Calculated properties

When the reaction C6H4N3* + H2O → benzotriazole + OH* at a full inhibitor layer of benzotriazole (bound by benzotriazole + OH* → C6H4N3* + H2O; 4.2 per nm²) on amorphous HfO2 surface with an OH density of 6.7 nm⁻² (1.19 nm² cell) is calculated with r2SCAN+rVV10 (remark: this method missed its lab check on layers' densities and losses; one patch of a glass that a learned potential made), the activation barrier (from the adsorbed state) is 0.29 eV, the transition-state energy (relative to the separated reactants) is -0.79 eV, the reaction energy (from the separated reactants to the adsorbed products) is -0.83 eV, the reaction energy (from the separated reactants to the separated products) is 0.21 eV and the desorption energy of the gaseous product is 1.04 eV. We ran rev-vdW-DF2//r2SCAN+rVV10 on the reaction MoO2Cl2 → MoO2Cl* + Cl* on germanium (100) surface, 2×1 dimer reconstruction, with one hydrogen atom on each dimer atom (1.28 nm² cell) (remark: r2SCAN+rVV10 missed its lab check on barriers; a lower path may exist) and found that its activation barrier (from the adsorbed state) is 1.54 eV and its transition-state energy (relative to the separated reactants) is 1.16 eV. When the reaction Si-H* + GeCl4 → Si-Cl* + GeHCl3 on hydrogen-passivated Si0.5Ge0.5(100)-(2×1) surface with a single H on every dimer atom (1.22 nm² cell) is calculated with r2SCAN+rVV10 (remark: this method missed its lab check on barriers; one random arrangement of the alloy), the activation barrier (from the adsorbed state) is 1.31 eV and the transition-state energy (relative to the separated reactants) is 0.96 eV. We ran r2SCAN+rVV10 on the reaction O-H* + MoO2(acac)2 → O-MoO2(acac)* + Hacac (MoO2(acac)2 = bis(acetylacetonato)dioxomolybdenum) on TiN(111) ending in a complete oxygen layer at the would-be nitrogen sites, with every third O atom bonded to H (1.62 nm² cell) (remark: this method missed its lab check on barriers; a structure isn't fully relaxed; includes a rearrangement of the surface; other bonds change too; the path was followed in a higher electronic state) and found that its activation barrier (from the adsorbed state) is 1.68 eV. We ran RPBE//r2SCAN+rVV10 on the reaction C6H18NSi2* → CH2* + C5H16NSi2* at a full inhibitor layer of hexamethyldisilazane (bound by SiMe3(NHSiMe3) → Si2C6H18N* + ½ H2; 1.9 per nm²) on bare Ru(0001) (1.57 nm² cell) (remark: r2SCAN+rVV10 missed its lab check on layers' densities and losses) and found that its activation barrier is 0.17 eV. When the reaction F* + Hf(MeCp)2Me(OMe) → OMe* + Hf(MeCp)2MeF (Hf(MeCp)2Me(OMe) = methoxo(methyl)bis(methylcyclopentadienyl)hafnium) on amorphous Al2O3 with 7.2 F per nm² (2.22 nm² cell) is calculated with r2SCAN+rVV10 (remark: this method missed its lab check on barriers; a higher saddle may lie on the way; one patch of a glass that a learned potential made; the slab has a lower form), the activation barrier (from the adsorbed state) is 1.17 eV and the transition-state energy (relative to the separated reactants) is -1.05 eV. We ran rev-vdW-DF2//r2SCAN+rVV10 on the reaction [C5H4N]* + MoCl5 → Cl* + [C5H4N]MoCl4* at a full inhibitor layer of pyridine (bound by pyridine → C5H4N* + ½ H2; 4.2 per nm²) on clean platinum (111) surface (1.67 nm² cell) (remark: not checked against measurements; from a constrained structure, not a true saddle; the adsorbed precursor is ionized, so this holds only at about one per cell) and found that its activation barrier (from the adsorbed state) is 1.69 eV. We ran rev-vdW-DF2//r2SCAN+rVV10 on the reaction N-H* + Hf(NEtMe)4 → N-Hf(NEtMe)3* + HNEtMe (Hf(NEtMe)4 = tetrakis(ethylmethylamido)hafnium) on SiO2(101) (α-cristobalite, NH2 coverage 4.9 nm⁻²) (1.63 nm² cell) (remark: r2SCAN+rVV10 missed its lab check on barriers; the slab has a lower form; the surface is metastable, as it has a lower form) and found that its activation barrier (from the adsorbed state) is 0.40 eV and its transition-state energy (relative to the separated reactants) is -0.32 eV. We ran HSE06-D3(BJ)//r2SCAN+rVV10 on the reaction Ru(PhEt)* + H2 → Ru(H2)* + PhEt on amorphous MoO3 with 4.1 OH per nm² (a model of molybdenum's native oxide), carrying the product of Ru(PhEt)(Et-chd) → Ru(PhEt)* + Et-chd (1.46 nm² cell) (remark: not checked against measurements; a lower path may exist; a structure isn't fully relaxed; from a constrained structure, not a true saddle; includes a rearrangement of the surface; its electronic state is in doubt; one patch of a glass that a learned potential made; the precursor's own reaction is doubtful) and found that its activation barrier (from the adsorbed state) is 1.20 eV. We ran HSE06-D3(BJ)//r2SCAN+rVV10 on the reaction Si-H* + MoCl5 → Si-Cl* + MoHCl4 on 2×1 reconstruction of Si(100) with one OH and one H coadsorbed on each dimer and OH at the same end of every dimer in a row (1.18 nm² cell) (remark: r2SCAN+rVV10 missed its lab check on barriers; a lower path may exist; a lower, reacted state exists; includes a surface proton's move) and found that its activation barrier (from the adsorbed state) is 1.27 eV. When the reaction Hf(MeCp)2Me(OMe) → Hf(MeCp)2(OMe)* + Me* (opening one of the surface's Si-N bonds; Hf(MeCp)2Me(OMe) = methoxo(methyl)bis(methylcyclopentadienyl)hafnium) on amorphous Si3N4 with 4.3 F and 4.3 NH per nm² (1.16 nm² cell) is calculated with ωB97M-V//r2SCAN+rVV10 (remark: r2SCAN+rVV10 missed its lab check on barriers; its edge-sharing tetrahedra may be unusually reactive; one patch of a glass that a learned potential made; the saddle may be that of another motion; the slab has a lower form), the activation barrier (from the adsorbed state) is 1.33 eV and the transition-state energy (relative to the separated reactants) is 0.17 eV. When the reaction Ru(CO)3(tmm·H)* + H2 → RuH(CO)3(tmm·H)* + H* (with that H on an atom that held the fragment) on amorphous WO3 with 4.1 OH per nm² (a model of tungsten's native oxide), carrying the product of O-H* + Ru(tmm)(CO)3 → O-Ru(CO)3(tmm·H)* (1.46 nm² cell) is calculated with optB88-vdW//r2SCAN+rVV10 (remark: not checked against measurements; one patch of a glass that a learned potential made), the activation barrier (from the adsorbed state) is 1.19 eV and the transition-state energy (relative to the separated reactants) is 1.09 eV.